At the optB88-vdW level, FeSi-type RuGe shows an enthalpy of formation of -0.20 eV/atom.
At the OFR2 level, CeRhAs in #62 shows an enthalpy of formation of -1.18 eV/atom.